According to LDA, tetragonal AgAuO8Re2 (#82) has an electron band mass of 0.80 mₑ.
According to r²SCAN, tetragonal Al4As3N (#121) has an electron band mass of 0.20 mₑ.
At the GGA-PBE level, orthorhombic ordered In0.4Al0.6P0.8As0.2 (#44) (remark: doubtful) shows an electron band mass of 0.41 mₑ.
At the LDA level, a 2D sheet of monoclinic O3Tl4 (#11) (1L) shows an electron band mass of 0.27 mₑ.